{"formula": "tetragonal Sr4SbAsO", "sg": "I4mm", "case": "at 600 kelvin", "xc": "r2SCAN+rVV10", "upper cut-off frequency enclosing 50% of the integrated spectral thermal conductivity κ(ω) for 100 nm grains [cm-1]": 53, "upper cut-off frequency enclosing 90% of the integrated spectral thermal conductivity κ(ω) for 100 nm grains [cm-1]": 223}
{"formula": "tetragonal barium calcium silicide (BaCaSi)", "sg": "P4/nmm", "case": "at 600 kelvin", "xc": "DFT (r2SCAN)", "upper cut-off frequency enclosing 50% of the integrated spectral thermal conductivity κ(ω) for 100 nm grains [cm-1]": 75, "upper cut-off frequency enclosing 90% of the integrated spectral thermal conductivity κ(ω) for 100 nm grains [cm-1]": 179}